First-principles data

We ran SOGGA on an isolated sheet of GeSeTe (isotropic in-plane strain of -0.5%) (remark: doubtful) and found that its work function Φ is 4.93 eV.